First-principles data

Calculations on Sc5 Se2(100) (space group C2/c) with r2SCAN yield an electron work function of 3.2 eV.

With r2SCAN, we obtain for the (210) surface of Nb3GaSi (space group Cmmm) an electron work function of 4.3 eV.

With r2SCAN, we obtain for Au3 In3 Nd1(121) (space group Pmmn) an electron work function of 4.1 eV.

Calculations on the (31-2) surface of Fe3Ni8 (space group C2/m) with r2SCAN yield an electron work function of 5.0 eV.